DFT results

When neutral N at an interstitial site in ThCr2Si2-type BaRh2As2 (relative to the pure elements, supercell of 25 atoms) is calculated with PET-MAD-S 1.6 (machine-learned potential), the formation enthalpy is 1.8 eV.
We ran MACE-MPA-0 (machine-learned potential) on a neutral Si-on-Ge antisite (6-fold site) in GeSi2N4 [R3m] (28-atom cell, from the pure elements) and found that its formation enthalpy is -2.8 eV.
We ran PBE+D3(BJ) on a neutral Te-on-Ga antisite (site 4 of 4) in trigonal Ga4TeSeS2 [P3m1] (relative to the pure elements, supercell of 32 atoms) and found that its formation enthalpy is 3.1 eV.
We ran r2SCAN+D3(BJ) on a neutral In-site vacancy in tetragonal InGa2P3 [I-4m2] (relative to the pure elements, supercell of 30 atoms) (remark: doubtful: it includes the strain energy of another functional's geometry) and found that its formation enthalpy is 4.4 eV.
We ran PET-OMAD-S (machine-learned potential) on neutral B at an interstitial site in hexagonal LaHg2 [P6/mmm] (in the mercury-rich limit, using a cell of 36 atoms) and found that its formation enthalpy is 2.0 eV.
We ran PBE on a neutral O vacancy (site 1 of 6) in WMoO6 [Pc] (32-atom cell, from the pure elements) (remark: doubtful: it includes the strain energy of another functional's geometry) and found that its formation enthalpy is 3.9 eV.
When a neutral O self-interstitial in α-Al2O3 (in the aluminum-rich limit, using a cell of 40 atoms) is calculated with MACE-MPA-0+D3(BJ) (machine-learned potential), the formation enthalpy is 9.2 eV.
When a neutral Te-site vacancy in a sheet of WSeTe (relative to the pure elements, supercell of 36 atoms) is calculated with PET-MAD-S 1.6 (machine-learned potential), the formation enthalpy is 2.2 eV.
When a neutral Ni-site vacancy in half-Heusler ScNiSb (relative to the pure elements, supercell of 24 atoms) is calculated with LDA (remark: doubtful: it includes the strain energy of another functional's geometry), the formation enthalpy is 1.3 eV.
We ran LDA on a neutral O-site vacancy in stishovite (SiO2) (in the oxygen-rich limit, using a cell of 24 atoms) (remark: doubtful: it includes the strain energy of another functional's geometry) and found that its formation enthalpy is 7.4 eV.
We ran r2SCAN+rVV10 on a neutral N interstitial in LiTi3Se6 [P-3m1] (30-atom cell, from the pure elements) (remark: doubtful: it includes the strain energy of another functional's geometry) and found that its formation enthalpy is 0.8 eV.
When a neutral Al-on-In antisite in InGaAl2N4 [P-42m] (32-atom cell, from the pure elements) is calculated with PET-MAD-S 1.6 (machine-learned potential), the formation enthalpy is -3.3 eV.
When a neutral Se-site vacancy in a sheet of MoSe2 (in the selenium-rich limit, using a cell of 36 atoms) is calculated with LDA (remark: doubtful: it includes the strain energy of another functional's geometry), the formation enthalpy is 2.9 eV.
We ran LDA on neutral O at an interstitial site in orthorhombic YScN2 [Pmmn] (relative to the pure elements, supercell of 32 atoms) and found that its formation enthalpy is -0.3 eV.
We ran PBE on a neutral Cs self-interstitial in hexagonal CsMgCl3 [P63/mmc] (relative to the pure elements, supercell of 30 atoms) and found that its formation enthalpy is 2.5 eV.
When neutral C at an interstitial site in hexagonal close-packed Pd (relative to the pure elements, supercell of 36 atoms) is calculated with TPSS (remark: doubtful: it includes the strain energy of another functional's geometry), the formation enthalpy is 0.7 eV.